DFT results

Task: estimate the scalar-relativistic r²SCAN result for a two-atom system of uncharged Mo and Au in free space (most stable electronic state found within the spin-unrestricted approach).
Answer: expectation value of the total spin-squared operator S² at r = 0.35 Å 0.75, expectation value of the total spin-squared operator S² at r = 0.4 Å 3.75, expectation value of the total spin-squared operator S² at r = 0.45 Å 3.75, expectation value of the total spin-squared operator S² at r = 0.5 Å 3.75, expectation value of the total spin-squared operator S² at r = 0.6 Å 3.76 and expectation value of the total spin-squared operator S² at r = 0.7 Å 8.76

Q: What does CCSD(T)//ωB97X-D3(BJ) give for gaseous GaH2I (name: dihydridoiodogallium) (remark: not checked against measurements)?
A: The first adiabatic ionization energy is 9.27 eV and the adiabatic electron affinity (EA_a) is 0.95 eV.

Q: What does r²SCAN+rVV10 give for a free-standing (010) film of 6 cation layers cut from monoclinic (P21/c) Hf0.5Zr0.5O2 (Hf and Zr in alternate planes, with 1 × (O replaced by 2 F) on each face per 27 Å² cell) (remark: not checked against measurements; the k-mesh can miss a band edge)?
A: The χ (from bulk CBM, face with higher E_vac) is 4.01 eV and the electron affinity from the bulk CBM at the surface with the lower vacuum level is 3.74 eV.

Q: What does ωB97M(2)//PBE0-D3(BJ) give for the gas-phase reaction LaCl2(NEtMe) → LaCl2 + NEtMe (remark: not checked against measurements)?
A: The enthalpy of bond dissociation at 298 K is 369.9 kJ/mol.

Q: What does rev-vdW-DF2//r²SCAN+rVV10 give for CO2 adsorbed on the clean Cu2O(111) surface (undissociated, 0.81 molecules/nm²) (remark: distant slab atoms move, so it may depend on the cell's size; the surface is metastable, as it has a lower form)?
A: The adsorption energy E_ads (negative = exothermic) is -0.25 eV.

Q: What does DFT (r2SCAN) give for a Zn atom (bonded to 4 O; 3.61 Å from the defect) at an O vacancy (charge +2; the missing O was bonded to 2 In and 2 Zn; nearest metals In at 2.5 Å, Zn at 2.6 Å, Zn at 2.6 Å, Zn at 2.6 Å and In at 2.7 Å) in amorphous 5:1:6 indium-gallium-zinc oxide (remark: such values missed their lab check; a learned potential made the glass)?
A: The ⁶⁷Zn NMR quadrupolar coupling parameter C_Q is -13.7 MHz and the EFG tensor asymmetry is 0.55.

Task: estimate the B2GP-PLYP-D3(BJ)//ωB97X-D3(BJ) result for the gas-phase dissociative ionization e⁻ + N2 → N⁺ + N + 2 e⁻ (parent molecule: nitrogen) (remark: this method's mean absolute error is over its lab check's limit).
Answer: 0 K thermochemical threshold energy 24.12 eV

Task: estimate the RPBE on rescaled rev-vdW-DF2 geometries result for substitutional O at the Ni site 5.0 Å below the Ni/Si-terminated NiSi(010) surface (b < a < c setting, O relaxes off-site) (remark: the same calculation in rev-vdW-DF2 missed its lab check on pure metals).
Answer: ΔE_subst with H2O(g) → O + H2(g) as the O source and ferromagnetic Ni(s) as the Ni sink 2.68 eV

Q: What does r²SCAN + T-matrix give for Mg on Zn's site in wurtzite ZnO in P63mc (neutral) (remark: not checked against measurements)?
A: The phonon frequency at the scattering resonance is 5.5 THz.

Task: estimate the optB88-vdW//rev-vdW-DF2 result for AlH3(N(CH3)3) adsorbed on Al-terminated γ-TiAl(110) (remark: the same calculation in rev-vdW-DF2 missed its lab check).
Answer: E_ads (negative if bound) -1.82 eV and ΔEf [Al(s), CH4(g), NH3(g), H2(g) reference] 0.57 eV

Task: estimate the PBEsol + Landauer transport result for the Σ35 (513)[11-2] symmetric tilt grain boundary in rock-salt TiN (remark: the same calculation in r2SCAN missed its lab check on pure metals' clean boundaries).
Answer: specific resistance 0.947 fΩ m², mean electron reflectivity 54.2 % and Landauer conductance per unit cross-sectional area 0.5730 ×10¹⁵ S/m²

Task: estimate the LC-ωPBE-D3(BJ)/SMD//B3LYP-D4 result for the aqueous cleavage of the Ge-Ge bond of Ge(GeH3)(OH)2-GeH3 (a cluster model of germanium) by water (helped by H3PO4) (3 further explicit waters, etchant at 1 mol/L, direct path with no adduct) (remark: this method missed its lab check; the change with temperature is unreliable; ωB97M-V's barriers for Ge and SiGe are far above those from measured etch rates).
Answer: log₁₀(k_TST/s⁻¹) per bond (80 °C, [etchant] = 1 M) -11.3 and log₁₀(k_TST/s⁻¹) per bond (160 °C, [etchant] = 1 M) -8.9

Q: What does r²SCAN with HSE06 band edges give for a C atom occupying a F lattice site in α-AlF3 (optimal growth conditions for doping, C at 0 eV and F at -5.04 eV on a chemical-potential scale where the pure elements are 0) (remark: an unsure finite-size correction; not checked against measurements)?
A: The defect formation energy of the +3 charge state for EF at the valence band edge is -5.17 eV, the defect formation energy of the +2 charge state for EF at the valence band edge is -2.18 eV and the defect formation energy of the -3 charge state for EF at the valence band edge is 32.70 eV.

Task: estimate the DFT (LDA) result for zinc blende Al0.83Sc0.17N doped with 4.17% Gd on the cation sites (unstressed, disorder represented by a single Al38Sc8Gd2N48 quasirandom cell) (remark: not checked against measurements).
Answer: total energy relative to the wurtzite structure 77.9 meV per formula unit

Q: What does dielectric-dependent range-separated hybrid r²SCAN give for Cl_ad on free-standing ML h-BN?
A: The stable charge state at midgap Fermi level is -1 e, the stable charge state, max. is 1 e and the most negative stable charge state is -1 e.

Q: What does HSE06 on r²SCAN+rVV10 geometries give for Sc-doped monoclinic Hf0.5Zr0.5O2 (P21/c) with Sc on 6.25% of cation sites and charge-compensating vacancies on 1.56% of O sites (in-plane lattice fixed to the polar phase's (001) plane at -1% biaxial strain, most stable orientation of this phase, one Hf15Zr15Sc2O63 special quasirandom structure) (remark: not checked against measurements)?
A: The offset of the highest occupied level from that of the polar Pca2_1 film, aligned at the anions is -0.11 eV and the conduction band edge relative to that of the polar Pca21 film, with levels aligned at the anions is 0.00 eV.